DFT results

r²SCAN+SOC gives AuMgCa2(110) (P4/mmm) (t_film = 7.6 Å) an E_vac − E_F of 2.81 eV. r²SCAN+rVV10 predicts that AlIrMn2 (F-43m) has a density of states N(E) averaged over approximately E_F ± 0.2 eV of 0.207 states/eV per atom, a mean Fermi speed of 7.172 10⁵ m/s, a spin polarization ratio near the Fermi energy of 83.23 % and a max. atomic spin moment m_s of 4.003 μ_B. r²SCAN predicts that TlK2PO4 (I-42m) has an electron band mass of 1.02 m_e. r²SCAN predicts that a (100) film of Fe2Pd8Ag (about 13 Å thick (on the ordered crystal's own axes)) has a net magnetization of 0.85 μ_B/atom. Measurements on Fe2O3 (R-3c) find a work function of 3.82 eV (Richardson constant A = 1.16e-2 A/cm2/K2, thermionic emission). PBEsol predicts that Rh2O3(II)-type ferric oxide(100) (t_film = 6.9 Å) (remark: doubtful) has an E_vac − E_F of 4.67 eV. PBEsol gives the (001) surface of Co4Ni (Immm) (6.1 Å film) an E_vac − E_F of 4.59 eV. r²SCAN gives a neutral C vacancy in VW2CN2 (P3m1) (24-atom cell) a density of states N(E) averaged over approximately E_F ± 0.4 eV of 0.370 states/eV per atom. PET-OMat-S (machine-learned potential) predicts that MnNiSn (P63/mmc) has a formation energy per atom of -0.11 eV atom⁻¹. LDA gives NbCaB4 (P6/mmm) (remark: doubtful: it includes the strain energy of another functional's geometry) a formation energy per atom of -0.60 eV atom⁻¹. r²SCAN+D3(BJ) predicts that an atomically thin sheet of thiodithiazyl dichloride (N2S3Cl2) (P2_1) (3-layer-thick film) has a hole effective mass (harmonic mean over directions) of 2.212 m_e. r²SCAN gives the (11-20) surface of RhNiSi4 (R-3m) (7.8 Å film) a nearest-neighbor distance averaged over all atoms of 2.358 Å, a height difference between the highest and lowest nuclei in the film of 6.069 Å and a minimum interatomic distance of 2.306 Å. r²SCANh predicts that HgAgCuSiS4 (I-4) has a formation energy referenced to the I-42m phases of Ag2HgSiS4 and Cu2HgSiS4 of 3.254 meV atom⁻¹. PBEsol predicts that Hg2CdS2Se(010) (Cmc2_1) (t_film = 10.9 Å) has a surface energy γ of 0.24 J m⁻². PET-OMat-S (machine-learned potential) predicts that Al3Co (P6_3/mmc) has a lowest zone-centre optic mode frequency (negative when imaginary) of 115.3 cm-1. HSEsol+SOC predicts that InNb5 (P4/mmm) has a theoretical E_g of 0.00 eV. r²SCAN+D3(BJ)-ATM gives Li2MgTiO4 (I-4m2) a formation energy per atom of -2.92 eV atom⁻¹. r²SCAN predicts that HfY2O5(001) (Cmcm) (t_film = 16.1 Å) has a nearest-neighbor distance averaged over all atoms of 2.094 Å, a height difference between the highest and lowest nuclei in the film of 14.26 Å and a minimum interatomic distance of 1.958 Å. PBEsol predicts that L12 SnPt3(311) (t_film = 4.8 Å) has a density of states N(E) averaged over approximately E_F ± 0.2 eV of 0.744 states/eV per atom. LDA predicts that In2AgBa2 (C2/m) has a density of states N(E) averaged over approximately E_F ± 0.4 eV of 0.601 states/eV per atom. PBEsol predicts that Bi2AcLi2K (P-3m1) (remark: without LO-TO splitting) has a highest Γ-point phonon frequency of 329 cm-1. LDA predicts that AlNiRuMn(110) (F-43m) (t_film = 8.2 Å) has an E_vac − E_F of 4.72 eV. PBEsol gives ordered W0.75Mo0.25Si2 (Cmmm) a density of states N(E) averaged over approximately E_F ± 0.4 eV of 0.130 states/eV per atom. r²SCAN+rVV10 gives an atomically thin sheet of ordered W0.75Mo0.25STe (Cm) (1 ML) an ionization energy of 5.24 eV. HSE06 predicts that the (101) surface of MoCo3Al2 (P4/mmm) (5.2 Å film) (remark: doubtful: it includes the strain energy of another functional's geometry) has a surface energy γ of 3.03 J m⁻². LAK gives Ni3CuAl2 (P4/mmm) a density of states N(E) averaged over approximately E_F ± 0.4 eV of 0.467 states/eV per atom. r²SCAN predicts that Ni3PdLa2As4 (P-4m2) has a unit cell dimension a of 4.310 Å and a lattice constant c of 9.512 Å. PBEsol predicts that Al2Pd (Fm-3m) has a theoretical E_g of 0.00 eV. PBEsol gives HfTiMoNi (F-43m) a compression modulus of 176 GPa. HSE06 gives a neutral Al monovacancy (V_Al) in AlBNP (Pmc2_1) (64-atom host supercell) (remark: doubtful: the moment doesn't fit the electron count, so bands are partly filled on this k-mesh) a theoretical widest band gap in the vicinity of the Fermi level of 0.923 eV, a theoretical gap between the highest occupied and lowest unoccupied levels of 0.000 eV, a total spin moment per cell of 1.5 μ_B and a max. atomic spin moment m_s of 0.296 μ_B. PBEsol predicts that Al substituting for Ta in theta-TaN (P-6m2) (1 in 18) has a substitution energy E_sub of 2.71 eV. r²SCAN predicts that neutral antisite Ru on the Ag sublattice (Ru_Ag) in Al4AgCoRu2 (R-3m) (32-atom host supercell) has a density of states N(E) averaged over approximately E_F ± 0.4 eV of 0.256 states/eV per atom. r²SCAN+D3(BJ)-ATM gives ScSrAs(100) (P4/nmm) (t_film = 6.4 Å) a density of states N(E) averaged over approximately E_F ± 0.2 eV of 0.655 states/eV per atom.